HfTaN3 (space group Pnma) by HSE06+D3 => volume 10.2 Å³ per atom